Computed values

compound; symmetry; case; expt.; functional; calculated bandgap energy [eV]
pyrochlore Bi2Sn2O7; Fd-3m; +1% uniaxial strain along [110]; unstrained Bi2Sn2O7 (phase not stated): optical gap 2.75 eV (Tauc plot, hydrothermal powder, UV-vis diffuse reflectance); HSE06; 3.83
In₂Zr₂Se₃S₃; No. 6; +2% biaxial strain in the (001) plane; -; HSE06; 0.00
Bi2Te3-type In₂Te₃; No. 166; +6.75% shear strain between [1-100] and [11-20]; unstrained In2Te3 (α, F-43m): band gap 1.1 eV (298 K); LDA; 0.00
Ag₂Al₂S₂TeSe; No. 1; P1 order with 50% unlike pairs; -; TASK; 0.94